Task: estimate the Boltzmann equation in r2SCAN result for chalcopyrite BeSnAs<sub>2</sub>.
Answer: share of the lattice thermal conductivity that is tunnelling between modes at 300 K by the Boltzmann equation in r2SCAN 0.41 %, ratio of the best direction's lattice thermal conductivity to the worst's at 300 K by the Boltzmann equation in r2SCAN 1.11, lattice thermal conductivity in its worst direction at 300 K by the Boltzmann equation in r2SCAN 24.04 W/(m K), mean width of the phonons, as a share of their frequency, at 300 K by the Boltzmann equation in r2SCAN 0.27 % and mean lattice thermal conductivity in r2SCAN at 300 K 25.8 W/(m K)

Q: What does Boltzmann equation in r2SCAN give for rosiaite-type CaSb<sub>2</sub>O<sub>6</sub>?
A: The share of the lattice thermal conductivity that is tunnelling between modes at 300 K by the Boltzmann equation in r2SCAN is 1.65 %, the ratio of the best direction's lattice thermal conductivity to the worst's at 300 K by the Boltzmann equation in r2SCAN is 2.72, the lattice thermal conductivity in r2SCAN at 300 K in the worst direction is 6.12 W/(m K), the mean width of the phonons, as a share of their frequency, at 300 K by the Boltzmann equation in r2SCAN is 0.85 % and the mean lattice thermal conductivity at 300 K by the Boltzmann equation in r2SCAN is 13.15 W/(m K).

Q: What does Boltzmann equation in r2SCAN give for silver indium tin sulfide (AgInSnS<sub>4</sub>) (space group No. 74)?
A: The share of the lattice thermal conductivity that is tunnelling between modes at 300 K by the Boltzmann equation in r2SCAN is 9.33 %, the ratio of the best direction's lattice thermal conductivity to the worst's at 300 K by the Boltzmann equation in r2SCAN is 1.26, the lattice thermal conductivity in its worst direction at 300 K by the Boltzmann equation in r2SCAN is 1.94 W/(m K), the mean width of the phonons, as a share of their frequency, at 300 K by the Boltzmann equation in r2SCAN is 3.05 %, the mean lattice thermal conductivity at 300 K by the Boltzmann equation in r2SCAN is 2.23 W/(m K) and the mean lattice thermal conductivity in r2SCAN at 300 K in grains of 20 nm is 0.986 W/(m K).

Q: What does Boltzmann equation in r2SCAN give for Kurrol's salt (NaPO<sub>3</sub>) (space group No. 14)?
A: The share of the lattice thermal conductivity that is tunnelling between modes at 300 K by the Boltzmann equation in r2SCAN is 39.45 %, the ratio of the lattice thermal conductivity in r2SCAN at 300 K in the best direction to that in the worst is 1.92, the lattice thermal conductivity in r2SCAN at 300 K in the worst direction is 0.88 W/(m K), the mean width of the phonons, as a share of their frequency, in r2SCAN at 300 K is 6.0 % and the mean lattice thermal conductivity at 300 K by the Boltzmann equation in r2SCAN is 1.21 W/(m K).

Q: What does Boltzmann equation in r2SCAN give for rubidium silver hafnium telluride (RbAgHfTe<sub>3</sub>) (space group No. 11)?
A: The share of the lattice thermal conductivity that is tunnelling between modes at 300 K by the Boltzmann equation in r2SCAN is 11.47 %, the ratio of the best direction's lattice thermal conductivity to the worst's at 300 K by the Boltzmann equation in r2SCAN is 3.86, the lattice thermal conductivity in its worst direction at 300 K by the Boltzmann equation in r2SCAN is 0.37 W/(m K), the mean width of the phonons, as a share of their frequency, in r2SCAN at 300 K is 4.8 % and the mean lattice thermal conductivity in r2SCAN at 300 K is 0.934 W/(m K).

Q: What does Boltzmann equation in r2SCAN give for perovskite SmScO<sub>3</sub>?
A: The share of the lattice thermal conductivity that is tunnelling between modes at 300 K by the Boltzmann equation in r2SCAN is 9.57 %, the ratio of the best direction's lattice thermal conductivity to the worst's at 300 K by the Boltzmann equation in r2SCAN is 1.20, the lattice thermal conductivity in its worst direction at 300 K by the Boltzmann equation in r2SCAN is 4.12 W/(m K), the mean width of the phonons, as a share of their frequency, at 300 K by the Boltzmann equation in r2SCAN is 2.64 % and the mean lattice thermal conductivity in r2SCAN at 300 K is 4.53 W/(m K).

Q: What does Boltzmann equation in r2SCAN+rVV10 give for calcium mercury tin phosphide (CaHgSn<sub>2</sub>P<sub>4</sub>) (space group No. 82)?
A: The share of the lattice thermal conductivity that is tunnelling between modes at 300 K by the Boltzmann equation in r2SCAN is 15.58 %, the ratio of the lattice thermal conductivity in r2SCAN with dispersion forces at 300 K in the best direction to that in the worst is 1.3, the lattice thermal conductivity in r2SCAN with dispersion forces at 300 K in the worst direction is 0.71 W/(m K), the mean width of the phonons, as a share of their frequency, in r2SCAN with dispersion forces at 300 K is 3.2 % and the mean lattice thermal conductivity at 300 K by the Boltzmann equation in r2SCAN is 0.85 W/(m K).

Q: What does Boltzmann equation in r2SCAN+rVV10 give for stannite CuZn<sub>2</sub>GaSe<sub>4</sub> (space group No. 121)?
A: The share of the lattice thermal conductivity that is tunnelling between modes at 300 K by the Boltzmann equation in r2SCAN is 1.71 %, the ratio of the best direction's lattice thermal conductivity to the worst's at 300 K by the Boltzmann equation in r2SCAN is 1.09, the lattice thermal conductivity in its worst direction at 300 K by the Boltzmann equation in r2SCAN is 10.01 W/(m K), the mean width of the phonons, as a share of their frequency, at 300 K by the Boltzmann equation in r2SCAN is 1.38 % and the mean lattice thermal conductivity at 300 K by the Boltzmann equation in r2SCAN is 10.31 W/(m K).